r2SCAN+rVV10 gives P21/c HfO2 with 3.12% of the cations replaced by Mg, charge-balanced by O vacancies at 1.56% site concentration (Hf31MgO63 SQS supercell, one configuration, matched to the polar phase's (111) plane at 0% biaxial strain, own lowest-energy orientation) (remark: the monoclinic phase is strongly distorted) a mean Bader charge on Mg atoms of 1.77 e, a mean Bader charge on Hf atoms of 2.73 e and a mean Bader charge on O atoms of -1.37 e.